Computed values

tetragonal TiPd$_6$Au in P4/mmm / DFT (r2SCAN) / width of hyperbolic range 0.00 eV / mean interband ε2 from 800 to 2500 nm 44
orthorhombic Ca$_2$LaAg$_4$ in Immm / DFT (r2SCAN) / width of hyperbolic range 0.00 eV / mean interband ε2 from 800 to 2500 nm 37
hexagonal LaNiIr in P$\bar{6}$m2 / DFT (r2SCAN) / width of hyperbolic range 0.00 eV / mean interband ε2 from 800 to 2500 nm 32
orthorhombic YMg$_3$Ga$_2$ in Immm / DFT (r2SCAN) / width of hyperbolic range 0.00 eV / mean interband ε2 from 800 to 2500 nm 38
rhombohedral SrNi$_2$RhGa$_4$ in R$\bar{3}$m / DFT (r2SCAN) / width of hyperbolic range 0.00 eV / mean interband ε2 from 800 to 2500 nm 28
orthorhombic Y$_3$Ni$_3$Zn$_8$ in Immm / DFT (r2SCAN) / width of hyperbolic range 0.00 eV / mean interband ε2 from 800 to 2500 nm 51
SrAg6Al2 in P4/mmm / DFT (r2SCAN) / width of hyperbolic range 0.00 eV / mean interband ε2 from 800 to 2500 nm 47
tetragonal LaY$_2$Mg in P4/mmm / DFT (r2SCAN) / width of hyperbolic range 0.00 eV / mean interband ε2 from 800 to 2500 nm 32
tetragonal Ca$_2$Ni$_3$GaGe$_4$ in P$\bar{4}$m2 / DFT (r2SCAN) / width of hyperbolic range 0.00 eV / mean interband ε2 from 800 to 2500 nm 30
rhombohedral Ca$_3$Pd$_2$Ag$_7$ in R$\bar{3}$m / DFT (r2SCAN) / width of hyperbolic range 0.00 eV / mean interband ε2 from 800 to 2500 nm 30
tetragonal La$_5$AgGa$_4$ in P4/mmm / DFT (r2SCAN) / width of hyperbolic range 0.00 eV / mean interband ε2 from 800 to 2500 nm 43
Mg2GaAl in C2/m / DFT (r2SCAN) / width of hyperbolic range 0.00 eV / mean interband ε2 from 800 to 2500 nm 38
orthorhombic Nb$_{12}$PtZn$_3$ in Pmmm / DFT (r2SCAN) / width of hyperbolic range 0.00 eV / mean interband ε2 from 800 to 2500 nm 65
hexagonal Ca$_2$MgIr$_3$ in P6$_3$/mmc / DFT (r2SCAN) / width of hyperbolic range 0.00 eV / mean interband ε2 from 800 to 2500 nm 41
rhombohedral PdPt$_4$Te$_8$ in R$\bar{3}$m / r²SCAN+rVV10 / width of hyperbolic range 0.00 eV / mean interband ε2 from 800 to 2500 nm 29
tetragonal Mg$_2$Pt$_9$Zn in P4/mmm / DFT (r2SCAN) / width of hyperbolic range 0.00 eV / mean interband ε2 from 800 to 2500 nm 36